cubic H6K2Si / HSE06 / computed band-gap energy 3.11 eV
lithium bismuth oxide (LiBiO3) (R-3, rhombohedral) / r2SCAN+rVV10 / total magnetic moment per atom 0.00 μB per atom
alpha-ScO(OH) (Pnma) / r2SCAN / cell volume per atom 9.9 A^3/atom
scheelite-type PbWO4 (I41/a) / DD-r2SCANH with spin-orbit coupling / Eg^dir − Eg (DD-r2SCANH) 0.12 eV
TlCu2Se2 (I4/mmm), (001) surface / PBE / electron work function 3.54 eV
Gd2CH2 (P-3m1, trigonal) / r2SCAN / largest atom-resolved magnetic moment 6.89 μB / μ_0M_s 2.24 T / magnitude of the spin polarisation of the Fermi-level density of states 99 % / energy gain of the FM state over the most stable alternative spin configuration 4 meV per magnetic atom
rubidium calcium hafnium nitride (Rb2CaHf8N12) (C2/m, monoclinic) / r2SCAN / Wulff-averaged surface energy 0.79 J/m² / dominant facet family's share of the equilibrium crystal shape (ECS) area 68 % / degree of flatness of the equilibrium particle shape 4.08 / elongation of the equilibrium crystal shape 1.09 / Wulff shape sphericity Ψ 0.65 / energy of formation of a 5 nm nanocrystal -1.575 eV atom⁻¹
gallium chloride (GaCl) (C2/m, monoclinic) / HSE06+D3 / enthalpy of formation -0.84 eV atom⁻¹
strontium beryllium titanium oxide (Sr2Be2TiO6) (R-3m, rhombohedral) / r2SCAN / mass density 4.44 g cm⁻³ / energy relative to the most stable decomposition products 96 meV/atom / cohesive energy 6.11 eV atom⁻¹
AsFKRh (P4/mmm, tetragonal) / r2SCAN / enthalpy of formation -1.09 eV atom⁻¹
lithium barium arsenide (Li4Ba3As4) (Immm, orthorhombic), (121)-oriented surface / r2SCAN+rVV10 / surface energy σ 0.73 J/m²
sodium aluminum sulfide (Na3AlS3) (P21/c, monoclinic) / r2SCAN+rVV10 / total magnetic moment per atom 0.00 μB per atom